At the r2SCAN+rVV10 with HSE06 band edges level, the calcium vacancy in CaYCuTeSe2 [Cmcm] shows a trap level Et − Ev (0/-) of 0.03 eV, a trap depth Ec − Et (0/-) of 1.44 eV, a trap level Et − Ev (-/2-) of 0.13 eV and a trap depth Ec − Et (-/2-) of 1.34 eV. According to hybrid DFT (HSE06), Ge on As's site in MgGeAs2 [I-42d] has a trap level Et − Ev (+/0) of 0.03 eV, a trap depth Ec − Et (+/0) of 1.50 eV, a trap level Et − Ev (0/-) of 0.69 eV and a trap depth Ec − Et (0/-) of 0.83 eV. At the DFT (r2SCAN) level, an InOF(111) slab [Fddd] (terminated by a half-occupied layer of F, with In beneath) shows an average surface energy of 0.98 J/m2 and a mean tensile surface stress averaged over in-plane directions of 1.2 N/m. According to r2SCAN+rVV10 with HSE06 band edges, the lithium vacancy in Cs2LiScCl6 [R-3m] (growth conditions most conducive to defect formation) (remark: further charges may be stable) has a formation energy (EF = Eg/2) of -0.13 eV.